DFT results

At the hybrid DFT (HSE06) level, Tc substituting for Sn in rutile stannic oxide (charge +1, spin 1, about C2h symmetry, nucleus: Tc with 6 O at 1.94 to 1.99 Å, part of the defect and with the most spin) (remark: transition-metal guests' couplings missed their lab check; the orbital term is left out, and may be large) shows a ⁹⁹Tc HFC tensor principal component closest to zero of -184 MHz, an intermediate-magnitude principal value of the ⁹⁹Tc hyperfine tensor of -359 MHz, a ⁹⁹Tc principal hyperfine coupling constant of largest magnitude of -371 MHz and a core-polarization contribution to the ⁹⁹Tc isotropic hyperfine coupling of -83.0 MHz.